| Compound | Symmetry | System | Theory | E_vac − EF [eV] |
|---|---|---|---|---|
| Ir-Co-Al compound Ir2CoAl | P3m1 | (11-20) surface plane, 8.1 Å film | DFT (LDA) | 4.87 |
| Ti-In-Bi compound Ti5InBi2 | I4/mcm | (100) surface plane, 10.6 Å film | DFT (r2SCAN) | 4.16 |
| Ba-Sr-Ca compound Ba2Sr6Ca | C2/m | (001) surface plane, 11.9 Å film | HSEsol | 2.23 |
| scandium niobium boride ScNbB3 | Cmcm | (001) surface plane, 9.3 Å film | DFT (r2SCAN) | 3.79 |
| Ti3C2O | C2/m | (010) surface, 9.1 Å film | hybrid DFT (HSE06) | 3.06 |
| scandium niobium phosphide ScNbP | Pnma | (010) surface plane, 5.3 Å film | DFT-PBEsol | 3.61 |
| MgAg3ZnGa | P21/m | (100) surface, 14.8 Å film | WC | 3.88 |
| yttrium cobalt germanide YCoGe2 | Cmcm | (001) surface plane, 4.1 Å film | DFT (r2SCAN) | 4.18 |